{"formula": "amorphous SiO2 surface bearing 4.1 OH groups per nm²", "case": "full inhibitor layer of dichlorodimethylsilane (bound by SiMe2Cl2 + H* → SiC2H6Cl* + HCl), surface cell area 1.45 nm², 2.8 molecules nm⁻²", "xc": "r2SCAN+rVV10", "remark": "one patch of a glass that a learned potential made; the slab has a lower form; this layer may not form", "mean Si–O bond distance between adsorbate and surface [angstrom]": 1.64, "average Bader partial charge of the largest surface-bound fragment of a molecule [e]": 0.86, "inhibitor-induced change in the dipole moment of the cell, relative to the uninhibited surface, positive if its positive end points away from the surface [e Å]": 0.60}
{"formula": "amorphous HfO2 with 6.7 OH per nm²", "case": "inhibitor layer of (dimethylamino)trimethylsilane (bound by SiMe3(NMe2) + H* → SiC3H9* + C2H7N), 1.19 nm² cell, 0.8 molecules per nm²", "xc": "r2SCAN+rVV10", "remark": "one patch of a glass that a learned potential made; sensitive to the site", "mean Si–O bond distance between adsorbate and surface [angstrom]": 1.63, "average Bader partial charge of the largest surface-bound fragment of a molecule [e]": 0.83, "inhibitor-induced change in the dipole moment of the cell, relative to the uninhibited surface, positive if its positive end points away from the surface [e Å]": -0.01}
{"formula": "amorphous Al2O3 surface bearing 7.2 OH groups per nm²", "case": "inhibitor layer of (tert-butyl)(dimethylamino)dimethylsilane (bound by SiMe2(tBu)(NMe2) + H* → SiC6H15* + C2H7N), surface cell area 1.11 nm², 0.9 molecules nm⁻²", "xc": "r2SCAN+rVV10", "remark": "one patch of a glass that a learned potential made; the slab has a lower form; this layer may not form", "mean Si–O bond distance between adsorbate and surface [angstrom]": 1.62, "average Bader partial charge of the largest surface-bound fragment of a molecule [e]": 0.83, "inhibitor-induced change in the dipole moment of the cell, relative to the uninhibited surface, positive if its positive end points away from the surface [e Å]": -0.01}
{"formula": "amorphous WO3 with 4.1 OH/nm² (model of the native oxide on W)", "case": "full inhibitor layer of bis(dimethylamino)dimethylsilane (bound by SiMe2(NMe2)2 + 2 H* → SiC4H13N* + C2H7N), surface cell area 1.46 nm², 2.0 molecules nm⁻²", "xc": "r2SCAN+rVV10", "remark": "one patch of a glass that a learned potential made; the first product reacted further", "mean Si–O bond distance between adsorbate and surface [angstrom]": 1.60, "average Bader partial charge of the largest surface-bound fragment of a molecule [e]": 1.71, "inhibitor-induced change in the dipole moment of the cell, relative to the uninhibited surface, positive if its positive end points away from the surface [e Å]": 2.21}